First-principles data

Hf3S5Te (#156), +2.4% isotropic strain within the (0001) plane by rev-vdW-DF2 → N(E) within ~0.2 eV of E_F 0.229 states/eV per atom, energy relative to the unstrained structure 10.61 meV/atom, ⟨σ_∥⟩ (tension positive) 3.018 GPa